| formula | space group | system | theory | remark | result |
|---|---|---|---|---|---|
| gas-phase abstraction Ni(EtCp)2 + H → Ni(cyclo[C(CH2CH2)CHCHCHCH])(EtCp) + H2 | - | - | ωB97X-D3(BJ) | - | Hirshfeld charge q(Ni) in the first product 0.19 e; length of the hydrogen–hydrogen bond formed in the second reaction product 0.76 Å; Mayer BO (new H-H bond, product 2) 1.00 |
| Nb2N | P-31m | neutral Nb vacancy, removed Nb referred to the pure element | RPBE on rescaled r²SCAN geometries | not checked against measurements | formation enthalpy 2.65 eV |
| polar Pca2₁ phase of Hf<sub>0.5</sub>Zr<sub>0.5</sub>O<sub>2</sub> with 3.12 cat.% Ca and compensating vacancies on 1.56% of O sites | - | zero pressure, one Zr<sub>16</sub>Hf<sub>15</sub>CaO<sub>63</sub> SQS | r²SCAN+rVV10 | not checked against measurements | polycrystalline bulk modulus in the Hill approximation 216 GPa; G<sub>H</sub> 107 GPa |
| amorphous-phase AlN | - | reaction Al-N + HF → Al-F + H-N of one molecule with one Al-N bond, one representative bond of length 1.86 Å between the attacked Al (bound to 4 N) and the departing N (bound to 4 Al, at 84°, 112° and 136° to the bond) | r²SCAN+rVV10 | this method missed its lab check on reaction energies; a learned potential made the glass; other bonds change too; the search is unsure in glasses with a metal; the molecule falls apart with no barrier; the attacked bond doesn't fully break | change in Gibbs free energy on reaction at 1 bar per gaseous species and 25 °C 0.49 eV; change in Gibbs free energy on reaction at 1 bar per gaseous species and 400 °C 1.09 eV; change in Gibbs free energy on reaction at 1 bar per gaseous species and 900 °C 1.86 eV |
| low-density amorphous InGaZnO<sub>4</sub> (4.75 g/cm³) | - | O atom (bonded to 2 In and 1 Ga; to 3 In and 1 Ga without the defect; 3.24 Å from the defect) at an O vacancy holding one H (charge -1; as H on metal; the missing O was bonded to 2 In, 1 Ga and 1 Zn; nearest metals Zn at 2.1 Å, Ga at 2.2 Å, In at 2.6 Å, Ga at 3.2 Å and In at 3.2 Å) | r2SCAN | such values missed their lab check; a learned potential made the glass; it may ionize in a larger cell; metals trap two of the electrons, and in HSE06 such forms are almost never as stable as charge +1; includes a lasting rearrangement of the glass | ¹⁷O quadrupole coupling C_Q (eQV_zz/h) 2.22 MHz; η (EFG) 0.85 |
| CHCCHC* → 2 CHC* on Ru(10-11) | - | - | r²SCAN+rVV10//rev-vdW-DF2 | the same calculation in rev-vdW-DF2 missed its lab check | activation energy from the adsorbed reactant 0.92 eV |
| gas-phase dissociative electron attachment e⁻ + AlMe(Me-amd) → Al(Me-amd) + CH3⁻ | - | Me-amd: N,N'-dimethylacetamidinato | PBE0-D3(BJ)//ωB97X-D3(BJ) | not checked against measurements | thermodynamic threshold (T = 0 K) 2.21 eV |
| SiO<sub>2</sub>/4H-SiC(11-20) | - | O atom (bonded to 3 Si at 1.81 to 1.85 Å; 4.5 Å from the defect's centre; 0.5 Å into the amorphous SiO2 from the interface) at an O vacancy (charge +1; spin moment 1 μB; 0.6 Å into the amorphous SiO2 from the interface) in a stack | HSE06 | one small model of the interface | ground-state IAO charge of O -0.80 e |
| the reaction cyclo[CH(SiH3)CHCHCHCH]* → (Cp)* + SiH3* on Co/Si-terminated CoSi(100) | - | - | r²SCAN+rVV10//rev-vdW-DF2 | not checked against measurements; the slab's lower magnetic state isn't used | reaction energy with each species adsorbed separately -0.37 eV |
| gaseous TeBr(NH2) | - | name: amidobromotellurium | B2GP-PLYP-D3(BJ)//ωB97X-D3(BJ) | not checked against measurements | vertical ionization energy 8.41 eV; adiabatic IP 8.20 eV; E(neutral) − E(anion) with both at the neutral equilibrium geometry 0.30 eV; adiabatic electron affinity 1.53 eV; VDE (anion) 2.57 eV |
| A15 Nb3Al | Pm-3n | r2SCAN structure | PBEsol | the lattice has imaginary phonons at 295 K in one or more functionals | ⟨v<sub>F</sub>⟩ 2.89 ×10⁵ m/s |
| Si<sub>0.5</sub>Ge<sub>0.5</sub>(100) with Si–OH and Ge–H on every dimer, alternating sides along the dimer row | - | surface Si atom (bonded to O, Si and Ge, and to O of the adsorbate; 1.4 Å below the adsorbate-free surface's top heavy atom) beside reacted acetic acid (inserted into a surface Ge-Si bond), areal coverage of 0.82 per square nanometer | PBEsol ΔSCF on r²SCAN+rVV10 geometries | one random arrangement of the alloy; other products may be lower | silicon 2p3/2 ionisation energy referred to the adsorbate-free surface's vacuum level after calibration against a single measured line 105.23 eV; ΔBE(Si 2p3/2) vs. the substrate peak 1.47 eV |
| gaseous CrO2Cl(NH2) | - | name: amidochlorodioxochromium | binary-encounter-Bethe (BEB) theory on Hartree-Fock orbitals with an ωB97M-V threshold | not checked against measurements; its ionization threshold is unsure; Hartree-Fock's electronic state may differ from DFT's | maximum total electron ionization cross section σ<sub>max</sub> 10.4 Å²; electron energy at the ionization cross section maximum 90 eV |
| isolated neutral B–Ca atom pair | - | head-on approach along the lowest potential curve found, at the stated c.m. energy | scalar-relativistic r²SCAN | not checked against measurements | distance of closest approach at 1 eV 1.698 Å; distance of closest approach at 3 eV 1.526 Å; distance of closest approach at 10 eV 1.218 Å; distance of closest approach at 30 eV 0.966 Å; distance of closest approach at 100 eV 0.723 Å; distance of closest approach at 300 eV 0.4933 Å |
| amorphous WO<sub>3</sub> with 4.1 × 10¹⁴ OH/cm² (model of W native oxide) | - | reaction O-H* + MoO2Cl2 → O-MoO2Cl* + HCl at a full inhibitor layer of acetic acid (bound by AcOH + OH* → C2H3O2* + H2O; 3.4 per nm²), 1.46 nm² slab cell, gas phase at 10 Pa | transition-state theory on r²SCAN+rVV10 | not checked against measurements; an unconfirmed saddle; one patch of a glass that a learned potential made; with estimated vibrations | activation energy of the reaction from the adsorbed state, from the local Arrhenius slope at 400 °C 1.45 eV; base-10 logarithm of the Arrhenius A factor for reaction from the adsorbed precursor state in s⁻¹ at 400 °C 13.2; log10 of the first-order rate constant for reaction of the adsorbed species, in s⁻¹, at 400 °C 2.4; common logarithm of the rate coefficient for the reverse process (per second) at 400 °C 8.5; log10 γ (γ = reaction probability per collision) at 400 °C -9.2 |
| La<sub>2</sub>Rh<sub>7</sub> | R-3m, #166 | crystal structure from r2SCAN | r2SCAN | - | ballistic conductance per unit area across the (0001) plane 0.379 ×10¹⁵ S/m²; ballistic conductance per unit area across the (10-10) plane 0.611 ×10¹⁵ S/m²; ballistic conductance per unit area across the (11-20) plane 0.626 ×10¹⁵ S/m²; ballistic conductance per unit area across the (10-11) plane 0.609 ×10¹⁵ S/m² |
| uncovered (111) face of CoSi<sub>2</sub> with a terminal silicon–cobalt–silicon trilayer | - | S atom (in F3S; bonded to 3 F, and to Co of the surface) of reacted SF6 (split into F3S (on Co) and 3 × F (on Si)), areal coverage of 0.91 per square nanometer | r²SCAN+rVV10 | other products may be lower | smallest bond length d(S–F) 1.57 Å; longest S–F bond length 1.58 Å; interatomic distance of the S-Co bond (adsorbate to substrate) 1.91 Å; z coordinate relative to the highest non-hydrogen atom of the slab without adsorbate 1.9 Å |
| substitutional N on the O site in amorphous In-Zn-O (In:Zn = 1:3) | - | O site originally coordinated by three Zn at 1.95, 2.00 and 2.03 Å and one In at 2.05 Å | HSE06 | a learned potential made the glass; not checked against measurements, and a related check on crystals missed; the RPA puts such levels lower in energy; one site in one model | transition level (+1/-1) below E<sub>c</sub> 0.74 eV |
| amorphous-phase Zn<sub>2</sub>SiO<sub>4</sub> | - | reaction Zn-O + H2O → Zn-OH + H-O of one molecule with one Zn-O bond, at one 2.09 Å bond picked for a low product, with the attacked Zn bonded to 4 O, and the leaving O to 1 Si and 2 Zn at angles of 97° and 137° to the bond | r²SCAN+rVV10 | this method missed its lab check on reaction energies; a learned potential made the glass; other bonds change too; the search is unsure in glasses with a metal; includes a settling of the glass itself | change in Gibbs free energy on reaction at 1 bar per gaseous species and 25 °C -1.04 eV; change in Gibbs free energy on reaction at 1 bar per gaseous species and 400 °C -0.39 eV; change in Gibbs free energy on reaction at 1 bar per gaseous species and 900 °C 0.44 eV |
| gas-phase ion-pair formation e⁻ + Sb(vinyl)Cl2 → SbCl2⁻ + C2H3⁺ + e⁻ | - | - | CCSD(T)//ωB97X-D3(BJ) | not checked against measurements; a ground state's spin is unsure | thermodynamic threshold (T = 0 K) 9.57 eV |
| polar orthorhombic (Pca21) ZrO2 with Y on 6.25% of the cation sites and compensating vacancies on 1.56% of the O sites | - | (001) film at -2% biaxial strain, one quasi-random Zr30Y2O63 cell, uniform polarization reversal with the polar and spacer layers swapping roles | LDA | the same calculation in r2SCAN+rVV10 missed its lab check; real films switch at far lower fields | intrinsic E<sub>c</sub> from the steepest slope of the path (forward) 10.8 MV/cm; intrinsic E<sub>c</sub> from the steepest slope of the path (backward) 8.8 MV/cm |
| the gas-phase ligand exchange MoO2I2 + Al(CH3)2Cl → MoO2ClI + Al(CH3)2I | - | - | r²SCAN-D4//ωB97X-D3(BJ) | not checked against measurements | enthalpy change of the reaction at 298 K 13.4 kJ mol⁻¹ |
| bare monoclinic ZrO2(-111) | - | etch step *ZrCl + *O + HCl(g) → *ZrCl-Cl + *O-H (HCl splitting its H-Cl bond; once the site has reacted with 1 HCl), 1.33 nm² cell | r²SCAN+rVV10 | - | zero-point energy correction to the reaction energy, from separated reactants to product 0.14 eV |
| first transition state in the aqueous cleavage of the Si-H bond of Si(OSiH3)2(SiH3)-H (a cluster model of silicon's native oxide) by HF | - | 3 further explicit waters, etchant at 1 mol/L, associative path; at this point: Si-F forms and 2 H transfers | B3LYP-D4/C-PCM | - | distance between the central Si and the leaving H 1.480 Å; imaginary frequency (absolute value) 494 cm^-1; length of the partially formed Si-F bond 1.960 Å; angle between the incoming and leaving groups at the reaction center 84 deg |
| MoOCl4 adsorbed on W(110), with half a layer of O in threefold hollows (2×1) | - | coverage 0.88 per nm², intact | r²SCAN+rVV10 | partly dissociated, with a bond stretched by over 18%; at best metastable, as a reacted form is lower in r2SCAN+rVV10; a bond of the surface opens | E<sub>def</sub>,surf 1.22 eV; adsorbate contribution to the deformation energy 4.47 eV; E<sub>int</sub> between the deformed adsorbate and surface -8.62 eV; dispersion component of the adsorption energy from the nonlocal correlation functional -0.94 eV; ΔE<sub>ZPE</sub> on adsorption 0.02 eV; top harmonic vibrational wavenumber of the adsorbate 523 cm^-1 |
| aqueous-phase scission of the indium–arsenic bond in In(OH)<sub>2</sub>(H<sub>2</sub>O)-AsH<sub>2</sub> (a molecular model for InAs) by HBr | - | extra explicit H2O: 3, etchant: 1 mol/L, preassociated, pathway: metal binds incoming ligand first | PBE0-D3(BJ)/SMD//B3LYP-D4 | this method missed its lab check; the metal has fewer neighbors than in many solids, so may react far more easily than its film; the metal may hold too few waters; ωB97M-V's barriers on metals are below measured ones | Gibbs free energy of activation ΔG‡ at 25 °C for the greatest climb from the reactants or any previously reached minimum 93.8 kJ mol⁻¹; lg(k/s⁻¹) per bond from Eyring theory at 25 °C and c(preassociated etchant) = 1 mol/L -3.6 |
| gas-phase reaction TiCp2(OEt)2 → TiCp2(OEt) + OEt | - | - | PBE0-D3(BJ) | not checked against measurements | reaction enthalpy for bond cleavage at 298 K 258.7 kJ mol⁻¹; reaction entropy change at 298 K, 1 bar 216 J/(mol K) |
| Ir | Fm-3m, #225 | suspended (111)-oriented film, 1.11 nm in thickness,, slab of 5 atomic layers, ordered O adlayer (7.8 atoms/nm²) on the top surface, 300 K, transport along [10-1] | PBEsol on rescaled r²SCAN geometries | not checked against measurements | ballistic conductance per unit width for a Fermi level shift of -0.2 eV 20.6 G₀/nm; ballistic conductance per unit width for a Fermi level shift of -0.1 eV 20.8 G₀/nm; ballistic conductance per unit width for a Fermi level shift of +0.1 eV 19.9 G₀/nm; ballistic conductance per unit width for a Fermi level shift of +0.2 eV 17.9 G₀/nm |
| TeBr(NH<sub>2</sub>)⁻(g) → Te(NH<sub>2</sub>)(g) + Br⁻(g) | - | - | ωB97M-V//ωB97X-D3(BJ) | not checked against measurements | dissociation energy at 0 K 0.53 eV |
| 6-atom In cluster on the bare α-Al<sub>2</sub>O<sub>3</sub>(0001) surface | - | lowest in energy among the flat-lying isomers | r²SCAN+rVV10 | the flat form isn't level | r<sub>min</sub>(In-In) within the cluster 2.83 Å; minimum distance to surface O atoms 2.29 Å; Bader charge transfer from the cluster to the support (positive when the cluster loses electrons) 1.13 e; cluster net spin magnetic moment from Hirshfeld analysis 0.0 Bohr magnetons; cluster–support adhesion energy, E<sub>adh</sub> (gas-phase cluster fixed in the adsorbed geometry as reference, positive for binding) 6.44 eV |
| regular Si-Si bond site in the near-interface region of Si(001) with a nitrided SiO<sub>2</sub> dielectric | - | 1.2 Å into the Si from interface 1, at a site bonded to 1 N + 3 Si, Fermi level at the VBM of Si | r2SCAN | one site in one model; not checked against measurements | formation energy from the neutral site as built, charge 0 0.00 eV |
| gaseous SiMe3Cl⁺ | - | doublet, cation of: chlorotrimethylsilane | ωB97X-D3(BJ) | - | Hirshfeld charge of the silicon atom 0.50 e; least positive partial charge on a single methyl ligand from Hirshfeld population analysis 0.08 e; maximum Hirshfeld charge on a single methyl ligand 0.33 e; Hirshfeld charge of the chlorine atom 0.01 e; spin population (Hirshfeld) of the silicon atom 0.15; lowest Hirshfeld ligand spin population ρ<sub>s</sub>(CH3) 0.05 |